With scalar-relativistic MP2, we obtain for an isolated pair of neutral Ar and Pb atoms (lowest electronic state found, head-on collision, by centre-of-mass energy) (remark: not checked against measurements; lacks spin-orbit coupling, which matters here) a turning-point distance for a collision energy of 1 eV of 2.377 Å, a turning-point distance for a collision energy of 3 eV of 2.108 Å, a turning-point distance for a collision energy of 10 eV of 1.786 Å, a turning-point distance for a collision energy of 30 eV of 1.484 Å and a turning-point distance for a collision energy of 100 eV of 1.156 Å. Calculations on a neutral Al atom interacting with a neutral Zr atom in vacuum (lowest state found, head-on (180° c.m. scattering), c.m. energies) with scalar-relativistic CCSD(T) (remark: not checked against measurements) yield a turning-point distance for a collision energy of 30 eV of 1.309 Å, a turning-point distance for a collision energy of 100 eV of 1.017 Å, a turning-point distance for a collision energy of 300 eV of 0.737 Å, a turning-point distance for a collision energy of 1000 eV of 0.509 Å and a turning-point distance for a collision energy of 3000 eV of 0.3344 Å. With scalar-relativistic ωB97M-V, we obtain for a neutral Ti atom interacting with a neutral Ge atom in vacuum (lowest state found, head-on (180° c.m. scattering), c.m. energies) (remark: not checked against measurements) a turning-point distance for a collision energy of 1000 eV of 0.530 Å and a turning-point distance for a collision energy of 3000 eV of 0.369 Å. With scalar-relativistic LDA, we obtain for a neutral C atom interacting with a neutral Ar atom in vacuum (lowest state found, head-on (180° c.m. scattering), c.m. energies) (remark: not checked against measurements) a turning-point distance for a collision energy of 1 eV of 1.581 Å, a turning-point distance for a collision energy of 3 eV of 1.397 Å, a turning-point distance for a collision energy of 10 eV of 1.170 Å, a turning-point distance for a collision energy of 30 eV of 0.964 Å, a turning-point distance for a collision energy of 100 eV of 0.737 Å and a turning-point distance for a collision energy of 300 eV of 0.507 Å.